Simulation summary

Within r2SCAN+rVV10, an N atom (in C8H20N2Si; bonded to 2 C and Si, and to Mo of the surface) of reacted SiH2(NEt2)2 (split into C8H21N2Si (on Mo) and H (on Mo)) on adsorbate-free Mo (110) facet (adsorbed at a surface density of 0.65 × 10¹⁴ per cm²) (remark: other products may be lower) is found to have a smallest bonded N–C distance of 1.48 Å, a largest bonded N–C distance of 1.49 Å, an interatomic distance between bonded N and Si atoms of 1.86 Å, a N(adsorbate)-Mo(surface) bond distance of 2.22 Å and a vertical distance above the highest heavy atom of the adsorbate-free surface of 2.3 Å.